FeC$_2$O$_6$ (space group P-3, no. 147)
functional: r2SCAN+U+rVV10
Fe 3d PDOS per atom integrated over occupied states: 5.6
occupied Fe 3d band centre relative to E$_F$: -6.14 eV
C 2p PDOS per atom integrated over occupied states: 1.3
occupied C 2p band centre relative to E$_F$: -6.21 eV
O 2p PDOS per atom integrated over occupied states: 4.7
occupied O 2p band centre relative to E$_F$: -3.50 eV

Ir$_3$MgCa$_2$Ge$_4$ (space group P-4m2, no. 115)
functional: r2SCAN
Ir 5d PDOS per atom integrated over occupied states: 8.2
occupied Ir 5d band centre relative to E$_F$: -2.92 eV
Ge 4s PDOS per atom integrated over occupied states: 1.5
occupied Ge 4s band centre relative to E$_F$: -9.24 eV
Ge 4p PDOS per atom integrated over occupied states: 3.1
occupied Ge 4p band centre relative to E$_F$: -3.56 eV